Calculated properties

crystal	space group	case	theory	static frequency of the lowest-lying zone-centre optic mode at room temperature by SCPH with a machine-learning interatomic potential [cm-1]
SnCa$_{3}$O	R$\bar{3}$m, no. 166	temperature: 300	PET-MAD, anharmonic (SCPH), static frequency at 300 K, on a structure that the potential relaxed and DFT didn't	74
AlRbSiO$_{4}$	F$\bar{4}$3m, no. 216	temperature: 300	PET-MAD, anharmonic (SCPH), static frequency at 300 K, on a structure that the potential relaxed and DFT didn't	-21
ZnMgNF	Imma, no. 74	temperature: 300	PET-MAD, anharmonic (SCPH), static frequency at 300 K, on a structure that the potential relaxed and DFT didn't	98
BeLiAs	P4/nmm, no. 129	temperature: 300	PET-OMAD, anharmonic (SCPH), static frequency at 300 K, on a structure that the potential relaxed and DFT didn't	112
Ca$_{3}$SbN	Pm$\bar{3}$m, no. 221	temperature: 300	PET-MAD, anharmonic (SCPH), static frequency at 300 K, on a structure that the potential relaxed and DFT didn't	116
LiRh6SiB3	P-6m2	temperature: 300	PET-OMAD, anharmonic (SCPH), static frequency at 300 K, on a structure that the potential relaxed and DFT didn't	73
ZnNaSb	P6$_{3}$mc, no. 186	temperature: 300	PET-OMAD, anharmonic (SCPH), static frequency at 300 K (on a structure that the potential relaxed and DFT didn't)	74
MoMgO$_{4}$	Cmcm, no. 63	temperature: 300	PET-OMAD, anharmonic (SCPH), static frequency at 300 K (on a structure that the potential relaxed and DFT didn't)	105
chalcopyrite ZnSiAs$_{2}$	-	temperature: 300	PET-OMat, anharmonic (SCPH), static frequency at 300 K, on a structure that the potential relaxed and DFT didn't	70
LiAlSiO4	I-4	temperature: 300	PET-MAD, anharmonic (SCPH), static frequency at 300 K, on a structure that the potential relaxed and DFT didn't	227
KPd3P4	P6/mmm	temperature: 300	PET-OMAD, anharmonic (SCPH), static frequency at 300 K (on a structure that the potential relaxed and DFT didn't)	43
LaLiPo$_{2}$	R$\bar{3}$m, no. 166	temperature: 300	PET-MAD, anharmonic (SCPH), static frequency at 300 K, on a structure that the potential relaxed and DFT didn't	63